| compound | symmetry | case | method | remark | result | observed |
|---|---|---|---|---|---|---|
| alpha-quartz SiO2 | P3_221 | hafnium-carbon pair (Hf_{Si}–C_{Si}) | PBE0 | C_Si–Hf_Si(-2) can rearrange into a lower defect; C_Si–Hf_Si(-2) has rearranged away from the named sites; the host may rearrange around C_Si–Hf_Si(-2); C_Si–Hf_Si can rearrange into a lower defect | (2−/0) transition level above the valence band 7.16 eV | - |
| Tb7RhI12 | R-3 | hydrogen interstitial defect | HSE06 | 4f levels left out | (0/1+) donor level above the valence band 0.13 eV; (0/1+) donor level below the conduction band 0.32 eV | - |
| (011)-oriented Sc5AsS4 surface | Immm | outermost layer S, subsurface Sc, S, Sc, S, Sc and S and, on the other side, outermost layer Sc, subsurface As | r²SCAN | - | mean surface excess energy per unit area 0.93 J m⁻²; tensile surface stress averaged over both faces and all in-plane directions 1.3 N/m | - |
| Cu2InAlSe4 | I-4 | Cu on In's site | r2SCAN with HSE06 band edges | further charges may be stable | (2−/1−) double acceptor level above the valence band 1.33 eV; (2−/1−) double acceptor level below the conduction band 0.14 eV | - |
| Ag0.233Cu0.767GaO2 | R-3m | random alloy | r²SCAN | - | heat of formation -1.5 eV per atom | - |
| Na2UF8 | I4/mmm | samarium atom occupying a sodium lattice site | HSE06 | further charges may be stable; 4f levels left out | (0/2+) transition level above the valence band 3.17 eV; (0/2+) transition level below the conduction band 1.50 eV | - |
| (100)-oriented C2H10AlB5N2O10 surface | Pc | outermost layer O, subsurface BO, from the bulk band edges | r2SCAN+rVV10 | - | electron affinity χ 2.8 eV | - |
| K3(SeO4)F | I4/mcm | antisite fluorine on the oxygen sublattice | r2SCAN with HSE06 band edges | - | 300 K emission peak width (FWHM) for capture of a VBM hole by the -1 charge state 0.70 eV | - |
| ZnSiAsP | I2_12_12_1 | oxygen atom occupying a phosphorus lattice site | HSE06 | - | (1−/1+) transition level above the valence band 1.38 eV; (1−/1+) transition level below the conduction band 0.44 eV | - |
| tungstenite (WS2) | P6_3/mmc | nickel interstitial defect, Δμ at the growth limit of lowest defect ΔH_f | r2SCAN+rVV10 with HSE06 band edges | further charges may be stable | E_form (E_F at midgap) 0.61 eV | - |
| Ag2ZnIn2S5 | Cm | vacancy on the indium sublattice, 2a site (0.81, 0, 0.8), most favorable growth conditions for the defect | r2SCAN with HSE06 band edges | further charges may be stable | E_form at the VBM (q = +1) 1.95 eV; E_form at the VBM (q = -1) 2.62 eV; E_form at the VBM (q = -2) 3.16 eV; E_form at the VBM (q = -3) 4.15 eV | - |
| (100)-oriented rock salt EuS surface | - | outermost layer EuS, subsurface EuS | r2SCAN+rVV10 | - | work function φ 2.4 eV | EuS (cubic, Fm-3m): work function = 3.3 eV |